BiCu2O4 [I-4] by r2SCAN+U → maximum local magnetic moment 0.61 Bohr magnetons, magnetisation μ_0M 0.00 T, magnetic energy difference ΔE = E_other − E_FM (lowest-energy other order) -13.7 meV per magnetic atom
tetragonal ordered Hg0.5Cd0.5Te [I-42d, #122] by HSE06 → calculated E_g 0.69 eV
hexagonal PbCa2O4 [P-62m, #189] by HSE06 → calculated direct band gap 3.09 eV
trigonal Hf3ScNi3TlTe8 [P3m1, #156] by HSE06 → calculated E_g 0.80 eV
anatase HfO2 by r2SCAN → theoretical density 8.32 g/cc, crystal binding energy relative to isolated atoms 7.78 eV per atom; vs expt.: HfO2 (monoclinic, P21/c): cohesive energy 7.6959 eV per atom (0 K); HfO2 (phase not stated): density 10.2 g/cm³
cubic Ir6RuV [Fm-3m, #225] by r2SCAN → theoretical density 19.43 g/cc, signed distance to the hull of all other phases (positive above) 23 meV atom⁻¹, crystal binding energy relative to isolated atoms 6.99 eV per atom, total DOS at the Fermi energy 0.65 per eV per atom
ScPtBe [Cmcm] by r2SCAN → V/N 15.4 Å^3/atom
rhombohedral HoLiS2 [R-3m, #166] by HSE06 (remark: 4f levels left out) → calculated direct band gap 3.97 eV